supported Cu_5 cluster on a single layer of MoTe2, adsorption only, no surface reaction by r²SCAN+rVV10 (remark: this method missed its lab check; the program warned about an electronic state) => energy of the heaped or upright form less the flat-lying form 0.11 eV
tBuCOOH adsorbed on α-cristobalite SiO2(101) with 4.9 single silanols per nm², molecular adsorption, coverage 0.61 nm⁻² by r²SCAN+rVV10 => deformation energy of the substrate 0.28 eV, deformation energy of the adsorbate 0.09 eV, interaction energy of the strained adsorbate and surface in the distortion/interaction analysis -1.43 eV, change in nonlocal dispersion energy on adsorption -0.27 eV
HF2⁻-induced rupture of the Si–H bond of Si(OH)F2-H in aqueous media, microsolvated by 3 extra waters, 1 mol/L etchant, associative route by r²SCAN-D4/SMD//B3LYP-D4 (remark: this method missed its lab check; the change with temperature is unreliable) => decadic logarithm of the Eyring–Polanyi rate per bond in s⁻¹ at 80 °C with etchant at 1 mol dm⁻³ 6.8
gaseous LuH2, name: lutetium dihydride by r²SCAN-D4//ωB97X-D3(BJ) (remark: not checked against measurements) => vertical ionisation energy (VIE) 6.62 eV, adiabatic IP 6.51 eV, vertical first electron affinity 0.77 eV, adiabatic electron affinity 0.81 eV, vertical photodetachment energy of the anion 0.89 eV
interfacial P in the Rh(111)/N-TaN(0001) coincidence interface (N-terminated TaN, WC structure type), 1.00 nm² of interface per solute atom, surface cell ratio 16:13, relative rotation 13.9°, residual TaN strain 1.5% / 1.5% by r2SCAN meta-GGA (remark: this method missed its lab check; an idealized interface, with no sites tried inside the TaN; the host has moments that may be an artifact; the fracture surfaces are metastable) => Rice-Wang change in cleavage work per impurity atom (negative when embrittling), impurity left on the Rh side of the cleaved interface -0.96 eV, change in work of separation per unit area (solute on the Rh fracture surface) -0.15 J m-2
amorphous InGaZnO4 quenched at 270 K/ps, O atom (bonded to 1 In and 2 Ga at 1.82 to 2.30 Å), quenched, defect-free, sample ID 8 by LAK on r²SCAN geometries (remark: such values missed their lab check; a learned potential made the glass) => C_Q (e²qQ/h) of ¹⁷O 5.31 MHz
4H-SiC, silicon self-interstitial, 4H polytype, charge +3, spin 1/2, about C3v symmetry, nucleus: C with 4 Si at 1.82 to 1.90 Å, 4.1 Å from the atom with the most spin, mean of 3 alike by DD-PBE0 on HSE06 geometries (remark: this charge is never the stable one) => isotropic HFCC for ¹³C 25.5 MHz, axial component b of the carbon-13 hyperfine tensor (A∥ = a + 2b) 2.41 MHz, spin density integrated over the atom's Voronoi cell 0.024 electrons
Si(111) with a single fluorine atom chemisorbed on each first-layer silicon atom, etch step (*Si)3SiF + H2O(g) → (*Si)2SiF(OH) + *SiH (H2O breaking the Si-Si back bond), cell area 1.15 nm² by HSE06-D3(BJ)//r²SCAN+rVV10 (remark: its k-points omit Γ, so the gap may be too wide) => calculated band gap of the thin slab before the reaction step, including surface states 1.74 eV, vacuum-referenced highest occupied eigenvalue of the slab prior to the step -7.18 eV, E_LUMO (slab, before reaction, vs. vacuum) -5.44 eV, calculated band gap of the thin slab at the transition state, including surface states 1.73 eV, calculated electronic band gap of the product-adsorbed thin slab, with surface states included 1.73 eV
tetragonal TiAl [P4/mmm], freestanding 0.42-nm-thick (110)-oriented thin film, indices of the four-atom cell, 3 atomic layers, both faces Al-terminated, 300 K, current along [1-10] by PBEsol on rescaled r²SCAN geometries (remark: not checked against measurements) => ballistic Landauer conductance per unit width at μ − EF = -0.2 eV 5.99 G₀/nm, ballistic Landauer conductance per unit width at μ − EF = -0.1 eV 4.86 G₀/nm, ballistic Landauer conductance per unit width at μ − EF = +0.1 eV 4.61 G₀/nm, ballistic Landauer conductance per unit width at μ − EF = +0.2 eV 4.63 G₀/nm
β-Ga2O3 [C2/m], erbium substituting for gallium, Ga_oct site, q = 0 by r2SCAN meta-GGA => distance of the erbium atom from its nominal lattice position 0.13 angstrom
zinc-blende GaP [F-43m], complex formed by a gallium vacancy and a hydrogen interstitial, global-minimum configuration found for each charge state by HSE06 hybrid DFT (remark: not checked against measurements) => P_min (q = -1, EF at VBM), lowest principal value of the elastic dipole tensor Pij (P > 0 for expansion) -5.3 eV, second-largest principal value of the elastic dipole tensor Pij at q = -1 with the Fermi level at the valence band edge (positive sign for expansion) -1.8 eV, largest eigenvalue of the defect force-dipole tensor at charge -1, with the Fermi level at the valence band edge (positive when the defect expands the lattice) -0.2 eV
a-InZnO (In:Zn = 5:1), Zn atom (bonded to 4 O; 3.07 Å from the defect) at interstitial H (charge -1; as H on metal; nearest metals Zn at 1.6 Å, In at 1.9 Å, In at 2.9 Å, Zn at 3.1 Å and In at 3.5 Å) by LAK on r²SCAN geometries (remark: such values missed their lab check; a learned potential made the glass; usually not the lowest form at this charge) => ⁶⁷Zn quadrupole coupling C_Q (eQV_zz/h) 18.4 MHz
polar o-Hf0.5Zr0.5O2 with 6.25% of the cations replaced by Ga and 1.56% of the O sites left vacant as compensation, (111)-oriented film at 0% biaxial strain, single Hf15Zr15Ga2O63 special quasirandom structure, lowest unconstrained polarization-switching path found for 32 formula units by HSE06 on r²SCAN+rVV10 geometries => calculated electronic band gap (at the transition state) 5.19 eV
the fcc Rh(111) / 12.4 S atoms per nm² / fcc Rh(111) junction, listed from the bottom up, close-packed rows parallel, the two leads twinned by GGA-PBEsol (remark: the same calculation in r2SCAN missed its lab check; an idealized interface; the parted faces rebuild; a lower structure may exist) => work of separation at the weakest cut 1.01 J m-2
reactant complex for gas-phase oxidative addition of H2O to Ni(CO)3 to give NiH(OH)(CO)3, singlet state by ωB97X-D3(BJ) => oxygen–hydrogen distance for the bond that the reaction cleaves 0.97 angstrom, Mayer bond order (MBO) of the O–H bond cleaved during the reaction 0.98, Ni-O bond distance (bond that forms during the reaction) 2.27 angstrom, MBO of the Ni–O bond that forms in the reaction 0.17, Ni-H bond distance (bond that forms during the reaction) 2.73 angstrom, MBO of the Ni–H bond that forms in the reaction 0.00
silicon substituting for aluminum at the (211) twin boundary in θ-CuAl2, solute coverage of one atom per 0.74 nm² by r2SCAN meta-GGA (remark: not checked against measurements) => ΔW_sep per solute atom (Rice-Wang), solute at the most stable site of either fracture surface, negative for embrittlement -0.07 eV, change in work of separation per area, solute in the most favourable surface site on either side of the fracture -0.02 J m-2, energy to transfer the solute from a substitutional site in bulk CuAl2 to its most stable site on either fracture surface -0.17 eV